MgIn2Sb2Te [No. 36], H at an interstitial site (H(i))
functional: r²SCAN+rVV10, against HSE06's band edges
donor energy level below the bottom of the conduction band: 0.62 eV
acceptor ionisation energy (EA − EV): 0.66 eV
ionisation energy of the defect's deepest level with respect to the closer band edge: 0.62 eV
formation energy of H_i⁺ at the VBM: 1.06 eV

Co4Al3Ge [No. 229]
functional: DFT (r2SCAN)
magnetic moment: 0.00 Bohr magnetons per atom

Mg7Hg6ReTe14 [No. 146]
functional: r²SCAN+rVV10
bulk elastic modulus: 41 GPa

Mn4GeP [No. 62], (111)-oriented surface
functional: DFT (r2SCAN)
surface energy per unit area: 1.42 J/m²